First-principles data

PBEsol+DMFT predicts that TiVCr2N4 [Pmm2] (at 1.5 GPa) has a theoretical band gap of 0.00 eV.
GGA-PBEsol predicts that In3IrO6 [R-3] has a theoretical band gap of 0.00 eV.